Crystal	System	Functional	Remark	ΔE_elec of reaction [eV]	ΔG at 200 °C with each gas at 1 bar [eV]	ΔG at 300 °C with each gas at 1 bar [eV]	ΔG at 400 °C with each gas at 1 bar [eV]
reaction Ru(tmm)(CO)3(g) + 11 O3(g) → Ru(s) + 7 CO2(g) + 3 H2(g) + 11 O2(g)	tmm: trimethylenemethane	RPBE//rev-vdW-DF2	this method missed its lab check, putting depositions too far uphill	-38.92	-44.85	-46.02	-47.18